* Sc5MgAu4 [P4/mmm]: r²SCAN shear modulus G 37.5 GPa, Young's modulus E 98.6 GPa, transverse contraction ratio 0.31, density ρ 8.58 g cm⁻³, bulk modulus under hydrostatic loading 85.9 GPa, universal anisotropy index A^U 1.3
* BaCu(TeO3)2 [C2/c]: r²SCAN shear modulus G 18.0 GPa, Young's modulus E 47.1 GPa, transverse contraction ratio 0.31, density ρ 5.14 g cm⁻³, bulk modulus under hydrostatic loading 35.7 GPa, universal anisotropy index A^U 1.9